Computed values

With DFT (PBEsol), we obtain for a neutral Ga antisite on the Mn site (site 1 of 2) in InMn2GaO6 (space group R3) (40-atom supercell, elemental reference states) a formation energy E_f of -0.49 eV. Calculations on a neutral Si antisite on the Hf site in HfCoSi (space group Pnma) (24-atom supercell, elemental reference states) with r2SCAN meta-GGA yield a formation energy E_f of 3.39 eV.